Computed values

tetragonal MoSrO₄ | HSE06+D3 (remark: the highest polar mode's) | TO(Γ) frequency: 835 cm^-1
zero-dimensional perovskite PbCs₄Br₆ (space group #167) | HSE06 (remark: the highest polar mode's) | TO(Γ) frequency: 99.8 cm^-1
xenotime ErPO₄ | PBE (remark: the highest polar mode's) | TO(Γ) frequency: 1016 cm^-1
diamond (C) | PBEsol | TO(Γ) frequency: 1306 cm^-1 | LO phonon frequency at Γ: 1306 cm^-1 [expt.: zone-centre TO phonon 1332.4 cm⁻¹ (diamond, type IIb, first-order Raman peak, TO and LO degenerate, Raman scattering), zone-centre LO phonon 1332 cm⁻¹ (diamond)]
Cs₂SO₄ (space group #62) | r2SCAN0 (remark: the highest polar mode's) | TO(Γ) frequency: 1187 cm^-1
scheelite-type MoCaO₄ | r2SCAN+rVV10 (remark: the highest polar mode's) | TO(Γ) frequency: 800 cm^-1
B1 CrN | r2SCAN-L | TO(Γ) frequency: 365 cm^-1
cubic NiO | AM05 | TO(Γ) frequency: 348 cm^-1 [expt.: zone-centre TO phonon 387 cm⁻¹ (298 K, neutron scattering)]
3C-SiC (space group F-43m) | vdW-DF2 | TO(Γ) frequency: 749 cm^-1 [expt.: zone-centre TO phonon 796 cm⁻¹ (cubic)]
monoclinic GaTe (space group #12) | revPBE+D3 (remark: the highest polar mode's) | TO(Γ) frequency: 274 cm^-1
alpha-CsCl | optB86b-vdW | TO(Γ) frequency: 102 cm^-1 [expt.: zone-centre TO phonon 99 cm⁻¹ (infrared reflectivity oscillator fit)]
K2CrO4 (space group Pnma) | r2SCAN+D4 (remark: the highest polar mode's) | TO(Γ) frequency: 980 cm^-1
Hf₂La₂O₇ pyrochlore | r2SCAN+D3 (remark: the highest polar mode's) | TO(Γ) frequency: 501 cm^-1
chalcopyrite SnZnP₂ (space group #122) | HSE06 (remark: the highest polar mode's) | TO(Γ) frequency: 361 cm^-1
T′-phase CuNd₂O₄ | r2SCAN+U (remark: the highest polar mode's) | TO(Γ) frequency: 513 cm^-1
NaCl | MS2 | TO(Γ) frequency: 165 cm^-1 [expt.: zone-centre TO phonon 164 cm⁻¹ (300 K, reststrahlen frequency)]
cubic TlI | r2SCANh | TO(Γ) frequency: 24.6 cm^-1 [expt.: zone-centre TO phonon 52 cm⁻¹ (CsCl type)]
greenockite (CdS) | r2SCANh (remark: the highest polar mode's) | TO(Γ) frequency: 234 cm^-1 [expt.: zone-centre TO phonon 235 cm⁻¹ (wurtzite, E1, bulk, Raman spectroscopy)]
zinc-blende GaP (space group F-43m) | r2SCAN+D4 | TO(Γ) frequency: 365 cm^-1 [expt.: zone-centre TO phonon 11 THz (given as lowest phonon mode)]
strontiofluorite (SrF₂) | AM05 | TO(Γ) frequency: 201 cm^-1 [expt.: zone-centre TO phonon 217 cm⁻¹ (fluorite, F1u mode, infrared)]
rock-salt SnTe (space group #225) | r2SCAN+rVV10, harmonic (remark: negative for an imaginary frequency, though its stability isn't settled) | TO(Γ) frequency: -30.5 cm^-1 [expt.: zone-centre TO phonon 3.2 meV (rock salt, 4 K)]
zinc-blende GaAs (space group F-43m) | B3LYP | TO(Γ) frequency: 256 cm^-1 [expt.: zone-centre TO phonon 8.1 THz (zincblende, 300 K)]
rock-salt RbCl (space group Fm-3m) | optB86b-vdW | TO(Γ) frequency: 123 cm^-1 [expt.: zone-centre TO phonon 116 cm⁻¹ (infrared reflectivity oscillator fit)]
scheelite-type MoBaO₄ | r²SCAN (remark: the highest polar mode's) | TO(Γ) frequency: 814 cm^-1
brucite MgO₂H₂ | r2SCAN+rVV10 (remark: the highest polar mode's) | TO(Γ) frequency: 3795 cm^-1
scheelite-type MoPbO₄ | r2SCAN+D4 (remark: the highest polar mode's) | TO(Γ) frequency: 768 cm^-1
MgO (space group Fm-3m) | optB88-vdW | TO(Γ) frequency: 382 cm^-1 [expt.: zone-centre TO phonon 12.05 THz]
rock-salt CaS (space group Fm-3m) | PET-MAD, harmonic, on a structure that the potential relaxed and DFT didn't | TO(Γ) frequency: 226 cm^-1 [expt.: zone-centre TO phonon 229 cm⁻¹]
calomel (HgCl) | B3LYP (remark: the highest polar mode's) | TO(Γ) frequency: 247 cm^-1
rock-salt NaI | HSE06+D3 | TO(Γ) frequency: 138 cm^-1 [expt.: zone-centre TO phonon 117 cm⁻¹ (infrared reflectivity oscillator fit)]
chalcopyrite-type ZnGeP₂ | revPBE+D3 (remark: the highest polar mode's) | TO(Γ) frequency: 405 cm^-1
cubic BAs (space group #216) | RPBE | TO(Γ) frequency: 670 cm^-1 [expt.: zone-centre TO phonon 695 cm⁻¹ (zinc blende, Raman scattering)]